First-principles data

compound	space group	case	method	remark	result
h-BN	-	uniaxial strain ε = -1.5% along [0001]	LDA	doubtful	reciprocal of the direction-averaged inverse hole effective mass 0.980 m_e
rhombohedral KLaSTe	R3m	-	GW (G0W0@PBEsol)	-	computed direct gap E$_{g}$,dir 3.244 eV
monoclinic HfTiGe$_{2}$Si$_{2}$	C2	-	PBEsol	-	a-axis length 4.994 Å; unit cell dimension b 8.526 Å; lattice constant c 5.058 Å; mass density 7.583 g/cm³; average distance from each atom to its closest neighbor 2.617 Å; conventional unit cell angle β 119.5 degrees
NiSBr	Pmmn	-	rev-vdW-DF2	-	volume per atom 19.9 Å³ per atom
Mo2SeS3	-	sheet, -0.8% biaxial strain in its plane	LDA	without LO-TO splitting	maximum zone-center phonon frequency (no LO-TO splitting) 465 cm^-1
ZnHgBr$_{4}$	-	two-dimensional crystal, in-plane strain: +1.2%, biaxial	PBEsol	-	average distance from each atom to its closest neighbor 2.653 Å; height difference Δz between the highest and lowest atoms 3.047 Å; d$_{min}$(Zn–first shell) 2.604 Å; longest Zn bond length in the first coordination shell 2.653 Å
monoclinic Ga$_{3}$P$_{2}$N	Cc	+3% strain along [100], no Poisson relaxation	HSE06@PBE	-	computed band gap 1.66 eV
tetragonal Zr$_{2}$GeSiO$_{8}$	I-4	uniaxial strain ε = -0.8% along [100]	PBE	-	E$_{strain}$ 0.621 meV per atom; uniaxial normal stress (compression negative) -2.202 GPa
SnSi4C5	P3m1	-	PET-OMAD-S+D3(BJ) (machine-learned potential)	-	C$_{44}$ 121.4 GPa; Poisson's ratio ν$_{H}$ in the Hill approximation 0.201; H$_{V}$ (empirical estimate) 22.46 GPa; polycrystalline longitudinal sound velocity 9.598 km s⁻¹; transverse acoustic velocity v$_{T}$ in polycrystalline form 5.870 km s⁻¹; Debye temperature derived from elastic moduli 862.5 K
Zn2AsBr	R-3m	-	MACE-MPA-0 (machine-learned potential)	-	C$_{11}$ 68.06 GPa; C$_{12}$ 44.07 GPa; C$_{13}$ 32.02 GPa; C$_{33}$ 79.29 GPa; C$_{44}$ -2.54 GPa
Zr3GeO8	Immm	+2% uniaxial strain along [010]	PBEsol	-	computed direct gap E$_{g}$,dir 1.978 eV
trigonal TaMoS$_{2}$Se$_{2}$	P3m1	-	PBE+D3(BJ)	-	electronic density of states near the Fermi level (within about 0.2 eV) 0.430 states/eV per atom